First-principles data

At the r2SCAN meta-GGA level, cubic Ba₂YbReO₆ (No. 225) shows an O₂ release energy of 6.97 eV per molecule and a first-stage gravimetric O₂ release capacity of 5.5 %.
At the r2SCAN meta-GGA level, trigonal Li₄UZrN₄ (No. 164) shows a density of 6.33 g/cm3, a decomposition energy (negative if stable) of 42 meV/atom, a cohesive energy Ec of 4.85 eV per atom and a density of states at the Fermi energy of 0.10 per eV per atom.